{"compound": "Ti3TaNb4", "space_group": "Im-3m", "method": "DFT-PBE", "formation enthalpy [eV per atom]": 0.1}
{"compound": "TlAuI2", "space_group": "Pnnm", "method": "hybrid DFT (HSE06)", "formation enthalpy [eV per atom]": -0.5}
{"compound": "PbTcO3", "space_group": "R-3c", "method": "DFT (r2SCAN)", "formation enthalpy [eV per atom]": -1.5}
{"compound": "Nb5PtAuBe", "space_group": "Fmmm", "method": "DFT-PBE", "formation enthalpy [eV per atom]": -0.2}